Simulation summary

[BLYP] Hf4Ti2SiGe3 [#38], +2.4% strain applied along the [100] axis: D(E) averaged from about 0.2 eV below to about 0.2 eV above E_F = 0.977 states/eV per atom
[HSE06@PBE] NaAuO2 [Cmcm]: calculated VBM–CBM gap = 2.91 eV
[DFT (PBEsol)] Mg3MnO4 [#65]: volume per atom = 9.7 A^3/atom
[r2SCAN meta-GGA] La2HfSn2 [Immm]: D(E) averaged from about 0.2 eV below to about 0.2 eV above E_F = 0.728 states/eV per atom, Hill-averaged shear modulus G_H = 39.95 GPa, Young's modulus (Voigt–Reuss–Hill average) = 99.93 GPa, Poisson's ratio from the Hill-averaged bulk and shear moduli = 0.251, polycrystalline longitudinal sound velocity = 3.970 km s⁻¹, v_t (polycrystal) = 2.290 km s⁻¹